Calculated properties

Crystal, Space group, Case, Method, Remark, Result, experiment
Li2FeNiO4, I-4m2, -0.8% biaxial strain in the (110) plane, SevenNet-0 (machine-learned potential), -, "energy relative to the unstrained cell 0.594 meV/atom; mean in-plane stress, positive in tension -1.332 GPa", -
cubic Sr2MgIrO6, Fm-3m, -, PBE, not the ground state, lattice constant a 7.952 Å; density 6.444 g/cm³; mean distance to the nearest neighbour 2.121 Å; shortest distance from Ir to its first shell of neighbours 1.935 Å; longest distance from Ir to its first shell of neighbours 1.935 Å, -
monoclinic antimony tribromide, C2/m, -0.8% strain applied along the [100] axis, PBE+D3(BJ), -, lattice constant a 6.923 Å; lattice constant b 12.13 Å; lattice constant c 6.809 Å; density 4.453 g/cm³; mean distance to the nearest neighbour 2.823 Å; shortest distance from Sb to its first shell of neighbours 2.820 Å, unstrained SbBr3 (phase not stated): density 4.35 g/cm³ (298 K)
W3AlC2, P63/mmc, -, BLYP, doubtful: it includes the strain energy of another functional's geometry, formation energy 0.13 eV/atom, -
trigonal Ca2AsBr, P3m1, same cell size and shape as Cd2AsBr, PET-OMat-S (machine-learned potential), without LO-TO splitting, highest zone-center phonon 274 cm-1, -
NiAs-type manganese telluride, -, -, PW91, -, largest spin moment on one atom 4.252 μB, "ordered moment 5 μB (NiAs type, for Mn)"
tetragonal Fe2Ni, I4/mmm, relaxed from Fmmm, PBE, doubtful, spin polarisation near the Fermi level -52.43 %, -
tetragonal Pb2ZrSnO6, P4mm, -1.2% strain applied along the [001] axis, PET-OMAD-S (machine-learned potential), -, "energy relative to the unstrained cell 1.131 meV/atom; uniaxial stress, positive in tension -2.201 GPa", -
delafossite PdCoO2, R-3m, -, PBEsol, doubtful, density of states within about 0.2 eV of the Fermi level 0.211 states/eV per atom, -
cubic perovskite yttrium orthoaluminate, -, -, PBE, -, electron effective mass 0.47 m_e, -
monoclinic ordered Nb0.5Ta0.5Al3, C2/m, -, SCAN, doubtful: it includes the strain energy of another functional's geometry, formation energy -0.41 eV/atom, -
β-lithium aluminide, Fd-3m, -, PBEsol, -, lattice constant a 6.340 Å; density 1.768 g/cm³; mean distance to the nearest neighbour 2.745 Å, "a = 6.37 Å (δ, cubic), density 1.725 g/cm³ (δ, cubic)"
cubic Si3C5, P-43m, -, PET-OMat-S (machine-learned potential), -, volume 9.3 Å³/atom, -
MgScGaSnN4, Pm, "+3.6% biaxial strain in the (100) plane, other dimensions held", PBEsol, -, lowest optical phonon at the zone centre (negative if imaginary) 104.8 cm⁻¹, -
tetragonal AgInV2O6, P4/mmm, -, PBE, doubtful, largest spin moment on one atom 0.522 μB, -
tetragonal Y2VCrO6, P4/mmm, -, PBE, -, density of states within about 0.2 eV of the Fermi level 0.335 states/eV per atom; spin polarisation near the Fermi level 38.09 %; largest spin moment on one atom 2.562 μB, -
cubic cobalt, Fm-3m, -, MACE-MPA-0 (machine-learned potential), -, highest zone-centre vibration of the computed cell 230.3 cm⁻¹, -
trigonal Ge2Y2Te5, P-3m1, (0001)-plane biaxial strain: +1.5%, rVV10, without LO-TO splitting, highest zone-center phonon 175 cm-1, -
tetragonal MnFeNi6, P4/mmm, (001)-plane biaxial strain: -3.6%, PBE, -, magnetic moment 1.22 μB/atom, -
antiperovskite Ca3PbO, Pm-3m, +1% strain applied along the [110] axis, r2SCAN+rVV10, -, "energy relative to the unstrained cell 0.904 meV/atom; uniaxial stress, positive in tension 1.164 GPa", -
tetragonal CeFeCoP2, I-4m2, -, r2SCAN, doubtful: it includes the strain energy of another functional's geometry, formation energy -0.92 eV/atom, -
monoclinic ordered Hf1.5Zr1.5N2O3, Cm, +1% strain applied along the [010] axis, PBE, -, "energy relative to the unstrained cell 0.921 meV/atom; uniaxial stress, positive in tension 2.185 GPa", -
trigonal LiAgB2H8, P3m1, -, GW (G0W0 from PBE), -, theoretical band gap 5.50 eV, -
tetragonal perovskite barium titanate, -, -, MACE-MPA-0+D3(BJ) (machine-learned potential), -, energy relative to the Pm-3m structure -4.51 meV/atom, -